Simulation summary

* CdZn<sub>5</sub>Se<sub>4</sub>S<sub>2</sub> (space group P31m, No. 157): Stillinger-Weber (force field) volume 23 Å³ per atom
* Rh<sub>3</sub>CuAl<sub>2</sub> (space group P4/mmm, No. 123): SevenNet-0 (machine-learned potential) volume 14 Å³ per atom
* Co<sub>2</sub>FeNi (space group Pmm2, No. 25): DFT-PBEsol volume 11 Å³ per atom
* NbPt<sub>7</sub> (space group Fmmm, No. 69): DFT (r2SCAN) volume 16 Å³ per atom
* Ba<sub>2</sub>Sr<sub>2</sub>P<sub>2</sub>O (space group I4/mmm, No. 139): DFT (LDA) volume 27 Å³ per atom
* CuCd<sub>2</sub>AlSe<sub>4</sub> (space group I-4, No. 82): DFT (r2SCAN) volume 25 Å³ per atom
* LaWO<sub>4</sub> (space group C2/c, No. 15): DFT-PBEsol volume 13 Å³ per atom
* AgCuAl (space group P2<sub>1</sub>/m, No. 11): EAM (force field) volume 16 Å³ per atom
* Nb<sub>2</sub>Mn<sub>2</sub>Ni<sub>2</sub>AlGa (space group P-4m2, No. 115): DFT-PBEsol volume 13 Å³ per atom
* Hf2Zr3Se7Te3 (space group Cm): r2SCAN+D3(BJ) volume 27 Å³ per atom
* TaW3Mo4 (space group Immm): PET-MAD-S 1.6 (machine-learned potential) volume 16 Å³ per atom
* InGaV<sub>2</sub>O<sub>8</sub> (space group P2, No. 3): DFT-PBEsol volume 10 Å³ per atom
* ErScP<sub>2</sub>O<sub>8</sub> (space group I-4m2, No. 119): DFT-PBEsol volume 11 Å³ per atom
* SnSi<sub>5</sub>C<sub>2</sub> (space group Pmm2, No. 25): DFT (r2SCAN) volume 15 Å³ per atom
* Ni<sub>4</sub>InSb (space group Cmcm, No. 63): MACE-MPA-0 (machine-learned potential) volume 14 Å³ per atom
* Y2SnC (space group P63/mmc): DFT (r2SCAN) volume 23 Å³ per atom
* Al2AsN (space group Cm): BLYP volume 16 Å³ per atom
* SrCd2PbTe4 (space group P2/m): SevenNet-l3i5 (machine-learned potential) volume 33 Å³ per atom
* Ga<sub>2</sub>Si<sub>2</sub>O<sub>7</sub> (space group P2<sub>1</sub>/c, No. 14): hybrid DFT (HSE06) volume 11 Å³ per atom
* RbWBr<sub>6</sub> (space group R-3m, No. 166): PET-OMat-S (machine-learned potential) volume 37 Å³ per atom
* BaPb<sub>2</sub>Te<sub>3</sub> (space group C2/m, No. 12): DFT (r2SCAN) volume 38 Å³ per atom
* Sr2Cu2ScAlN2 (space group Imma): DFT-PBEsol volume 18 Å³ per atom
* FrSeO<sub>2</sub>F (space group P2<sub>1</sub>/m, No. 11): DFT (r2SCAN) (remark: doubtful: the cell isn't fully relaxed) volume 24 Å³ per atom
* Nb<sub>4</sub>Fe<sub>2</sub>NiPtSn<sub>4</sub> (space group I-4, No. 82): DFT (LDA) volume 18 Å³ per atom